- C_Si defect near the polar-face SiO$_{2}$/4H-SiC interface, in the 4H-SiC, 3.8 Å away from interface 2 with SiO$_{2}$, C face (000-1): TASK (remark: one site in one model; one charge is only metastable; its depth differs with its charge; the same calculation in HSE06 missed its lab check) thermodynamic charge-state transition energy (+1/0) measured from the valence band top of 4H-SiC -0.44 eV